Calculated properties

| formula | system | method | remark | result |
|---|---|---|---|---|
| the reaction N2H4* → NH2NH* + H* on Ru(0001) precovered with 11.8 F per nm² | 1.02 nm² cell | r2SCAN+rVV10//rev-vdW-DF2 | the same calculation in rev-vdW-DF2 missed its lab check on clean surfaces' barriers; the barrier may be too high, as the path starts above the reactants' lowest state; any barrier to entering the layer is left out | energy of the activated complex relative to the reactant in the gas phase -0.77 eV |
| O2_ads → 2 O_ads on Ir(111) (CO precoverage = 7.8 nm⁻²) | 1.03 nm² cell | optB88-vdW//rev-vdW-DF2 | the same calculation in rev-vdW-DF2 missed its lab check on clean surfaces' barriers; any barrier to entering the layer is left out | energy of the activated complex relative to the reactant in the gas phase -1.20 eV |
| MoO2Cl2(ads) → MoO2Cl(ads) + Cl(ads) on Mo(321) at a NH precoverage of 12.6 nm⁻² | 1.11 nm² cell | optB88-vdW//rev-vdW-DF2 | the same calculation in rev-vdW-DF2 missed its lab check on clean surfaces' barriers; the saddle has no imaginary mode on a rigid slab | energy of the activated complex relative to the reactant in the gas phase -3.50 eV |
| decomposition of HCOOH* to COOH* + H* over Rh(111) in the presence of coadsorbed cyclopentadienyl (Cp) at 1.3 nm⁻² | 1.57 nm² cell | rev-vdW-DF2 | this method missed its lab check on clean surfaces' barriers; any barrier to entering the layer is left out | energy of the activated complex relative to the reactant in the gas phase -0.36 eV |
| surface reaction SiH2Cl2_ad → SiHCl2_ad + H_ad on Si-terminated WSi2(112) (tetragonal phase) in the presence of 12.9 coadsorbed O per nm² | 1.24 nm² cell | r2SCAN+rVV10//rev-vdW-DF2 | the same calculation in rev-vdW-DF2 missed its lab check on clean surfaces' barriers; the barrier may be too high, as the path starts above the reactants' lowest state; the surface itself rearranges; the layer rearranges into a higher form than its reference, and a lower one may exist; may include a further rebuilding of the surface | energy of the activated complex relative to the reactant in the gas phase 1.44 eV; ΔΔE_TS (covered − clean, each vs. gas phase) 1.53 eV |
| reaction HCN* → CH* + N* on Si-terminated NbSi2(10-12) precovered with 2.0 N per nm² | 1.53 nm² cell | optB88-vdW//rev-vdW-DF2 | the same calculation in rev-vdW-DF2 missed its lab check on clean surfaces' barriers; the surface itself rearranges; the search may have missed a lower arrangement of the layer; any barrier to entering the layer is left out | energy of the activated complex relative to the reactant in the gas phase -1.09 eV |
| the reaction SiCl3N(C(CH3)(NCH3))(CH3)* → Me-amd* + SiCl3* on Co/Si-terminated CoSi2(110) | Me-amd: N,N'-dimethylacetamidinate | RPBE//rev-vdW-DF2 | the saddle is mainly another motion than the bond's breaking | energy of the activated complex relative to the reactant in the gas phase 2.09 eV |
| decomposition of Co(CO)3(NO)* to Co(CO)2(NO)* + CO* on the (100) face of CoSi terminated by both cobalt and silicon and carrying 20.5 Co adatoms per square nanometer | 1.17 nm² cell | rev-vdW-DF2 | this method missed its lab check on clean surfaces' barriers | energy of the activated complex relative to the reactant in the gas phase -3.67 eV |